Simulation summary

[HSE06] orthorhombic Ca2BiMnO6 (space group Cmc21) (remark: the magnetic order is undecided): magnetization M = 0.20 μB per atom
[r²SCAN] tetragonal MnFeGa2 (space group P4/mmm): magnetization M = 0.18 μB per atom
[HSE06] rhombohedral CaGeF6 (space group R-3): calculated band gap = 8.99 eV
[r²SCAN] rhombohedral V4Mo3Al (space group R3m): incompressibility = 195 GPa